HfO2(001) (monoclinic, clean surface), F atom (bonded to Xe) of intact adsorbed XeF2, coverage 0.95 per nm² | PBEsol ΔSCF on r²SCAN+rVV10 geometries (remark: not checked against measurements; the surface is metastable, as it has a lower form; at best metastable, as a reacted form is lower; less sure, as electrons probably drifted into a level that the hole pulls down) | E_B(F 1s) − E_B(F 1s, F bonded to Xe in XeF2 gas): -1.02 eV
ZrO2(-111) (monoclinic, clean surface), F atom (bonded to Si; F-Si 1.58 Å) of intact adsorbed SiF4, coverage 0.75 per nm² | PBEsol ΔSCF on r²SCAN+rVV10 geometries (remark: not checked against measurements; at best metastable, as a reacted form is lower) | E_B(F 1s) − E_B(F 1s, F bonded to Si in SiF4 gas): -3.16 eV
C-type Sc2O3, complex of a substitutional aluminum impurity at the scandium site and a substitutional fluorine impurity at the oxygen site (Al_Sc–F_O), charge -1, on the Sc site with 6 O at 2.12 Å, atom: F with 1 Al at 1.94 Å, 3 Sc at 2.19 to 2.32 Å and 1 O at 2.49 Å, part of the defect | r²SCAN ΔSCF (remark: such values missed their lab check, which had only other elements) | F 1s binding energy minus that of fluorine substituting for oxygen in charge state +1: -0.75 eV | F 1s initial-state CLS vs. F_O (q = +1): -0.61 eV | final-state relaxation contribution to the F 1s BE shift (reference: F on the O sublattice at charge +1): -0.14 eV
bare Cu(111), F atom (bonded to C; one of 3 alike) of intact adsorbed CF3I, coverage 1.14 per nm² | PBEsol ΔSCF on r²SCAN+rVV10 geometries (remark: not checked against measurements; a charge-transfer final state, so the main line may lie higher) | F 1s binding energy shift relative to F bonded to C in gas-phase CF3I (work function of the adsorbate-free surface added): -2.06 eV
clean MgO(100), F atom (in C4F5; bonded to C, and to Mg of the surface; one of 2 alike) of reacted hexafluorobutadiene (split into C4F5 (on Mg and O) and F (on Mg)), coverage 0.71 per nm² | HSE06 ΔSCF on r²SCAN+rVV10 geometries (remark: not checked against measurements; other products may be lower) | F 1s core-electron binding-energy shift relative to molecular C4F6 in the gas phase, F bound to C at 1.35 Å: -2.39 eV
clean In0.5Ga0.5As(110), F atom (bonded to C; one of 6 alike) of intact adsorbed hexafluoroacetylacetone (enol), coverage 0.69 per nm² | r²SCAN ΔSCF on r²SCAN+rVV10 geometries (remark: not checked against measurements; the alloy is an ordered stand-in) | core-level F 1s binding-energy shift relative to F bonded to C in gaseous Hhfac, a mean over 6 such atoms: -1.88 eV | initial-state part of the F 1s shift (relative to F bonded to C in gaseous Hhfac, a mean over 6 such atoms): -0.46 eV | final-state (screening) part of the F 1s shift (relative to F bonded to C in gaseous Hhfac, a mean over 6 such atoms): -1.42 eV
ZnO(10-10) (wurtzite, clean surface), F atom (in F5W; bonded to W; F-W 1.83 Å; one of 3 alike) of the adsorbed product of the step WF6 → WF5* + F*, coverage 0.75 per nm² | PBEsol ΔSCF on r²SCAN+rVV10 geometries (remark: not checked against measurements; the product may have lower forms; less sure, as electrons probably drifted into a level that the hole pulls down) | E_B(F 1s) − E_B(F 1s, F bonded to W in WF6 gas): -2.43 eV
clean anatase TiO2(101), F atom (bonded to H, and to Ti of the surface; donating an H bond to O) of intact adsorbed HF, coverage 0.86 per nm² | PBEsol ΔSCF on r²SCAN+rVV10 geometries (remark: not checked against measurements) | E_B(F 1s) − E_B(F 1s, F bonded to H in HF gas): -1.95 eV
amorphous InGaZnO4 with a surface OH density of 6.9 nm⁻², F atom (in F4W; bonded to W; accepting an H bond from O; one of 3 alike) of the adsorbed product of the step O-H* + O-WF5* → (O)2WF4* + HF (earlier: WF6 binds at O-H and loses F as HF), coverage 0.86 per nm² | PBEsol ΔSCF on r²SCAN+rVV10 geometries (remark: not checked against measurements; one small patch, and a learned potential made the glass; the surface is metastable, as it has a lower form; the product may have lower forms) | E_B(F 1s) − E_B(F 1s, F bonded to W in WF6 gas): -3.48 eV
bare (0001) surface of α-Al2O3, F atom (bonded to C, and to Al of the surface) of intact adsorbed CH2F2, coverage 0.73 per nm² | PBEsol ΔSCF on r²SCAN+rVV10 geometries (remark: not checked against measurements) | E_B(F 1s) − E_B(F 1s, F bonded to C in CH2F2 gas): 0.09 eV
HfZrO4 (space group #7), complex of a substitutional fluorine impurity at the oxygen site and a substitutional yttrium impurity at the zirconium site (F_O–Y_Zr), polar orthorhombic phase, Hf and Zr in alternate (001) planes, charge 0, on the O site with 2 Zr at 2.04 to 2.16 Å and 1 Hf at 2.13 Å, atom: F with 1 Hf at 2.17 Å, 1 Y at 2.20 Å, 1 Zr at 2.26 Å and 6 O at 2.41 to 2.79 Å, part of the defect | r²SCAN ΔSCF (remark: such values missed their lab check, which had only other elements) | F 1s binding energy minus that of fluorine substituting for oxygen in charge state +1: -0.14 eV | F 1s initial-state CLS vs. F_O (q = +1): -0.24 eV | final-state relaxation contribution to the F 1s BE shift (reference: F on the O sublattice at charge +1): 0.10 eV
α-cristobalite SiO2(101) with 2.4 OSiMe3 and 2.4 OH per nm², F atom (in a molecule with no bond to the surface; bonded to Cl) of intact adsorbed ClF3, coverage 0.61 per nm² | PBEsol ΔSCF on r²SCAN+rVV10 geometries (remark: not checked against measurements; one of several forms of this termination; at best metastable, as a reacted form is lower; less sure, as electrons probably drifted into a level that the hole pulls down; a charge-transfer final state, so the main line may lie higher) | F 1s XPS chemical shift with respect to the F atom of gas-phase ClF3 that is bound to Cl and lies 1.61 Å from its non-hydrogen neighbour: -2.62 eV
clean Ru(0001), F atom (bonded to S, and to Ru of the surface; one of 2 alike) of intact adsorbed SF4, coverage 0.99 per nm² | PBEsol ΔSCF on r²SCAN+rVV10 geometries (remark: not checked against measurements; at best metastable, as a reacted form is lower) | ΔE_B(F 1s) + Φ(adsorbate-free surface), relative to gaseous SF4 F bonded to S at 1.66 Å: -3.77 eV